Simulation summary

amorphous InGaZnO4 of low density (5.24 g/cm³), Ga atom (bonded to 4 O; 3.15 Å from the defect) at an O vacancy holding one H (charge -1; as H on metal; the missing O was bonded to 1 In and 2 Zn; nearest metals Zn at 1.9 Å, In at 2.4 Å, Zn at 2.8 Å, Ga at 3.2 Å and Ga at 3.4 Å); LAK on r²SCAN geometries (remark: such values missed their lab check; a learned potential made the glass; metals trap two of the electrons, and in HSE06 such forms are almost never as stable as charge +1; the sign means little, as η is near 1); quadrupole interaction constant C_Q of the ⁷¹Ga nucleus: -12.7 MHz
amorphous In-Ga-Zn oxide (In:Ga:Zn = 2:2:1), Ga atom (bonded to 4 O; 2.39 Å from the defect) at interstitial H (charge -1; as H on metal; nearest metals Ga at 1.6 Å, Ga at 2.4 Å, Zn at 2.5 Å, Zn at 3.0 Å and In at 3.5 Å); r2SCAN (remark: such values missed their lab check; a learned potential made the glass; usually not the lowest form at this charge; includes a lasting rearrangement of the glass); quadrupole interaction constant C_Q of the ⁷¹Ga nucleus: 26.7 MHz; η (EFG): 0.81
amorphous In-Ga-Zn oxide (In:Ga:Zn = 4:2:3), Ga atom (bonded to 5 O; 3.56 Å from the defect) at interstitial H (charge -1; as H on metal; nearest metals Zn at 1.6 Å, Zn at 2.0 Å, Ga at 2.5 Å, In at 3.2 Å and In at 3.2 Å); r2SCAN (remark: such values missed their lab check; a learned potential made the glass; usually not the lowest form at this charge; the sign means little, as η is near 1); quadrupole interaction constant C_Q of the ⁷¹Ga nucleus: -6.0 MHz; η (EFG): 0.96
amorphous oxide with a metal composition of In:Ga:Zn = 1:3:2, Ga atom (bonded to 5 O; to 6 O without the defect; 3.88 Å from the defect) at interstitial H (charge -1; as H on metal; nearest metals In at 1.8 Å, Zn at 2.0 Å, In at 2.8 Å, Ga at 2.9 Å and Zn at 3.2 Å); r2SCAN (remark: such values missed their lab check; a learned potential made the glass; usually not the lowest form at this charge); quadrupole interaction constant C_Q of the ⁷¹Ga nucleus: 19.9 MHz; η (EFG): 0.41
glassy Ga2O3, Ga atom (neighbours O at 1.85, 1.89, 1.91 and 2.28 Å; H at 1.59 Å; nearest metal Ga at 2.91 Å; 1.59 Å from the defect) at an O vacancy holding one H (charge +1; as H on metal; the missing O was bonded to 3 Ga; nearest metals Ga at 1.8 Å, Ga at 2.0 Å, Ga at 2.3 Å, Ga at 3.1 Å and Ga at 3.2 Å); r2SCAN (remark: such values missed their lab check; a learned potential made the glass); quadrupole interaction constant C_Q of the ⁷¹Ga nucleus: -19.6 MHz; η (EFG): 0.19
amorphous oxide with a metal composition of In:Ga:Zn = 4:1:1, Ga atom (neighbours O at 1.81, 1.82, 1.85 and 1.86 Å; nearest metal In at 3.02 Å; 2.65 Å from the defect) at interstitial H (charge +1; as a hydroxyl; nearest metals Zn at 2.5 Å, In at 2.6 Å, Ga at 2.6 Å, In at 2.7 Å and In at 3.0 Å); HSE06 on r²SCAN geometries (remark: such values missed their lab check; a learned potential made the glass); quadrupole interaction constant C_Q of the ⁷¹Ga nucleus: 18.1 MHz; η (EFG): 0.74
a-Ga-Zn-O (cation ratio Ga:Zn = 5:1), Ga atom (bonded to 5 O at 1.85 to 2.05 Å), defect-free, quenched sample 1; r2SCAN (remark: such values missed their lab check; a learned potential made the glass); quadrupole interaction constant C_Q of the ⁷¹Ga nucleus: -9.9 MHz; η (EFG): 0.64
amorphous oxide with a metal composition of In:Ga:Zn = 1:2:1, Ga atom (bonded to 5 O; to 4 O without the defect; 2.58 Å from the defect) at interstitial H (charge -1; as a hydroxyl; nearest metals Ga at 2.5 Å, Ga at 2.6 Å, Zn at 2.6 Å, In at 2.8 Å and Ga at 2.8 Å); r2SCAN (remark: such values missed their lab check; a learned potential made the glass; it may ionize in a larger cell; metals trap two of the electrons, and in HSE06 such forms are almost never as stable as charge +1; the sign means little, as η is near 1); quadrupole interaction constant C_Q of the ⁷¹Ga nucleus: 16.2 MHz; η (EFG): 0.94
amorphous oxide with a metal composition of In:Ga:Zn = 1:1:2, Ga atom (bonded to 4 O; 2.42 Å from the defect) at interstitial H (charge +1; as a hydroxyl; nearest metals Zn at 2.3 Å, Ga at 2.4 Å, Ga at 2.7 Å, Zn at 2.9 Å and Zn at 3.1 Å); LAK on r²SCAN geometries (remark: such values missed their lab check; a learned potential made the glass; includes a lasting rearrangement of the glass); quadrupole interaction constant C_Q of the ⁷¹Ga nucleus: 17.8 MHz
amorphous In-Ga-Zn oxide (In:Ga:Zn = 1:1:4), Ga atom (bonded to 5 O; 3.54 Å from the defect) at interstitial H (charge -1; as H on metal; nearest metals Ga at 1.6 Å, In at 2.2 Å, Zn at 2.5 Å, In at 3.4 Å and Ga at 3.5 Å); LAK on r²SCAN geometries (remark: such values missed their lab check; a learned potential made the glass; usually not the lowest form at this charge; includes a lasting rearrangement of the glass); quadrupole interaction constant C_Q of the ⁷¹Ga nucleus: 15.3 MHz
amorphous In-Ga-Zn oxide (In:Ga:Zn = 3:1:2), Ga atom (bonded to 5 O at 1.87 to 1.97 Å), defect-free, quenched sample 6; r2SCAN (remark: such values missed their lab check; a learned potential made the glass); quadrupole interaction constant C_Q of the ⁷¹Ga nucleus: 5.5 MHz; η (EFG): 0.24
amorphous In-Ga-Zn oxide (In:Ga:Zn = 2:1:1), Ga atom (bonded to 4 O at 1.81 to 1.87 Å), defect-free, quenched sample 3; r2SCAN (remark: such values missed their lab check; a learned potential made the glass); quadrupole interaction constant C_Q of the ⁷¹Ga nucleus: 12.3 MHz; η (EFG): 0.77
amorphous oxide with a metal composition of In:Ga:Zn = 2:3:1, Ga atom (bonded to 4 O; 3.12 Å from the defect) at interstitial H (charge -1; as H on metal; nearest metals Zn at 1.6 Å, Ga at 2.6 Å, Ga at 2.7 Å, Ga at 3.1 Å and Ga at 3.1 Å); HSE06 on r²SCAN geometries (remark: such values missed their lab check; a learned potential made the glass; usually not the lowest form at this charge); quadrupole interaction constant C_Q of the ⁷¹Ga nucleus: -20.6 MHz
amorphous Ga-Zn oxide (Ga:Zn = 2:1), Ga atom (neighbours O at 1.86, 1.88, 1.95 and 2.02 Å; H at 1.74 Å; nearest metal Ga at 2.86 Å; 1.63 Å from the defect) at an O vacancy holding two H (charge +2; as one H on metal and a hydroxyl; the missing O was bonded to 3 Ga; nearest metals Ga at 1.6 Å, Ga at 2.0 Å, Ga at 2.7 Å, Ga at 3.4 Å and Ga at 3.4 Å); r2SCAN (remark: such values missed their lab check; a learned potential made the glass; includes a lasting rearrangement of the glass); quadrupole interaction constant C_Q of the ⁷¹Ga nucleus: 23.9 MHz; η (EFG): 0.30
amorphous oxide with a metal composition of In:Ga:Zn = 1:4:1, Ga atom (bonded to 5 O at 1.91 to 2.12 Å), defect-free, quenched sample 2; r2SCAN (remark: such values missed their lab check; a learned potential made the glass); quadrupole interaction constant C_Q of the ⁷¹Ga nucleus: 8.1 MHz; η (EFG): 0.37
a-Ga-Zn-O (cation ratio Ga:Zn = 1:5), Ga atom (bonded to 4 O; 3.92 Å from the defect) at an O vacancy holding two H (charge +2; as one H on metal and a hydroxyl; the missing O was bonded to 2 Ga and 1 Zn; nearest metals Ga at 1.4 Å, Zn at 1.9 Å, Ga at 2.3 Å, Zn at 3.6 Å and Zn at 3.6 Å); HSE06 on r²SCAN geometries (remark: such values missed their lab check; a learned potential made the glass; includes a lasting rearrangement of the glass; the sign means little, as η is near 1); quadrupole interaction constant C_Q of the ⁷¹Ga nucleus: 12.3 MHz